DFT results

antifluorite lithium oxide, +3% uniaxial strain along [001] by HSE => lowest Γ-point phonon frequency excluding acoustic modes (imaginary reported as negative) 429.7 1/cm
D022 vanadium trialuminide, +1% biaxial strain in the (110) plane, other dimensions held by LDA => lowest Γ-point phonon frequency excluding acoustic modes (imaginary reported as negative) 216.0 1/cm